With r2SCAN, we obtain for Ti2NiLi5 (I4/mmm, No. 139) an energy of formation of 0.31 eV per atom.

Calculations on ScMnSi (P4/nmm, No. 129) with HSE06 (remark: doubtful: it includes the strain energy of another functional's geometry) yield an energy of formation of -0.42 eV per atom.